Simulation summary

Within ωB97M-V//ωB97X-D3(BJ), the gas-phase DEA reaction W(O)H + e⁻ → WO⁻ + H (remark: not checked against measurements) is found to have a thermodynamic threshold (T = 0 K) of 1.68 eV. the gas-phase dissociative electron attachment e⁻ + CuCl(NH2) → CuCl + NH2⁻ was studied in CCSD(T)//ωB97X-D3(BJ) (remark: not checked against measurements), where its thermodynamic threshold (T = 0 K) equals 1.58 eV. Within CCSD(T)//ωB97X-D3(BJ), the gas-phase dissociative ionization e⁻ + CHF2CF2CH2F → CHF2CF2CH2 + F⁺ + 2 e⁻ (parent molecule: 1,1,2,2,3-pentafluoropropane) is found to have a thermodynamic threshold (T = 0 K) of 21.99 eV. the gas-phase dissociative ionization e⁻ + SnEtCl3 → SnCl3 + C2H5⁺ + 2 e⁻ was studied in PBE0-D3(BJ)//ωB97X-D3(BJ) (remark: not checked against measurements), where its thermodynamic threshold (T = 0 K) equals 10.82 eV. the gas-phase DEA reaction SnHCl2 + e⁻ → SnHCl⁻ + Cl was studied in B2GP-PLYP-D3(BJ)//ωB97X-D3(BJ) (remark: not checked against measurements), where its thermodynamic threshold (T = 0 K) equals 1.00 eV. the gas-phase dissociative electron attachment e⁻ + TaPhF4 → TaPhF3 + F⁻ was studied in B2GP-PLYP-D3(BJ)//ωB97X-D3(BJ) (remark: not checked against measurements), where its thermodynamic threshold (T = 0 K) equals 2.85 eV. the gas-phase dissociative ionization e⁻ + BCl2(NHtBu) → BCl(NHtBu) + Cl⁺ + 2 e⁻ was studied in B2GP-PLYP-D3(BJ)//ωB97X-D3(BJ) (remark: not checked against measurements), where its thermodynamic threshold (T = 0 K) equals 17.93 eV. the gas-phase dissociative electron attachment e⁻ + AlCpCl → AlCl + Cp⁻ was studied in r2SCAN-D4//ωB97X-D3(BJ) (remark: not checked against measurements), where its thermodynamic threshold (T = 0 K) equals 0.14 eV. Within CCSD(T)//ωB97X-D3(BJ), the gas-phase ion-pair formation e⁻ + HfMe2 → HfMe⁺ + CH3⁻ + e⁻ (remark: not checked against measurements; the spin-orbit correction may lower a closed shell slightly too much) is found to have a thermodynamic threshold (T = 0 K) of 9.46 eV. Within ωB97M-V//ωB97X-D3(BJ), the gas-phase dissociative electron attachment e⁻ + GaMe2(OMe) → GaMe2⁻ + OCH3 (remark: not checked against measurements) is found to have a thermodynamic threshold (T = 0 K) of 3.04 eV. Within r2SCAN-D4//ωB97X-D3(BJ), the gas-phase dissociative electron attachment e⁻ + BF2Br → BF2 + Br⁻ (remark: not checked against measurements) is found to have a thermodynamic threshold (T = 0 K) of 1.00 eV. the gas-phase dissociative ionization e⁻ + BHMe → BH + CH3⁺ + 2 e⁻ was studied in PBE0-D3(BJ)//ωB97X-D3(BJ) (remark: not checked against measurements), where its thermodynamic threshold (T = 0 K) equals 13.88 eV. electron-impact cracking of TaOBr gas to TaO⁺ + Br + 2e⁻ was studied in B2GP-PLYP-D3(BJ)//ωB97X-D3(BJ) (remark: not checked against measurements; a ground state's spin is unsure), where its thermodynamic threshold (T = 0 K) equals 11.61 eV. the gas-phase dissociative electron attachment e⁻ + ZnCl2(SMe2) → ZnCl(SMe2) + Cl⁻ was studied in PBE0-D3(BJ)//ωB97X-D3(BJ) (remark: not checked against measurements), where its thermodynamic threshold (T = 0 K) equals 1.01 eV. the dissociation of an isolated RhI2 molecule into RhI and I⁻ upon capture of a free electron was studied in r2SCAN-D4//ωB97X-D3(BJ) (remark: not checked against measurements; a ground state's spin is unsure), where its thermodynamic threshold (T = 0 K) equals -0.62 eV. dissociative electron attachment to gas-phase La(SH) giving La⁻ + SH was studied in r2SCAN-D4//ωB97X-D3(BJ) (remark: not checked against measurements; an atom's spin-orbit lowering may be too small), where its thermodynamic threshold (T = 0 K) equals 3.36 eV. the gas-phase dissociative ionization e⁻ + TaO2(OH) → TaO2⁺ + OH + 2 e⁻ was studied in ωB97M-V//ωB97X-D3(BJ) (remark: not checked against measurements), where its thermodynamic threshold (T = 0 K) equals 13.62 eV. the gas-phase dissociative ionization e⁻ + ZrPhCl3 → ZrPhCl2 + Cl⁺ + 2 e⁻ was studied in r2SCAN-D4//ωB97X-D3(BJ) (remark: not checked against measurements), where its thermodynamic threshold (T = 0 K) equals 18.15 eV. Within PBE0-D3(BJ)//ωB97X-D3(BJ), the gas-phase dissociative ionization e⁻ + RhO(OH)2 → RhO(OH) + OH⁺ + 2 e⁻ (remark: not checked against measurements) is found to have a thermodynamic threshold (T = 0 K) of 15.94 eV. Within B2GP-PLYP-D3(BJ)//ωB97X-D3(BJ), the gas-phase dissociative ionization e⁻ + WO2(OiPr)2 → WO2(OiPr) + OiPr⁺ (rearranged) + 2 e⁻ (remark: not checked against measurements) is found to have a thermodynamic threshold (T = 0 K) of 10.54 eV. Within CCSD(T)//ωB97X-D3(BJ), electron-impact cracking of SnH3Br gas to SnH3⁺ + Br + 2e⁻ (remark: not checked against measurements) is found to have a thermodynamic threshold (T = 0 K) of 10.99 eV. gas-phase formation of the bare Al⁺ ion via e⁻ + Al(OH2) → Al⁺ + H2O + 2e⁻ was studied in r2SCAN-D4//ωB97X-D3(BJ) (remark: not checked against measurements; a structure keeps a stray imaginary mode; the neutral has a lower form), where its thermodynamic threshold (T = 0 K) equals 6.52 eV. the gas-phase dissociative electron attachment e⁻ + SnCl(NMe2) → SnCl + NMe2⁻ was studied in CCSD(T)//ωB97X-D3(BJ) (remark: not checked against measurements), where its thermodynamic threshold (T = 0 K) equals 2.37 eV. Within CCSD(T)//ωB97X-D3(BJ), gas-phase formation of the bare Re⁺ ion via e⁻ + Re(OH) → Re⁺ + OH + 2e⁻ (remark: not checked against measurements; includes a large, rough spin-orbit shift) is found to have a thermodynamic threshold (T = 0 K) of 11.13 eV.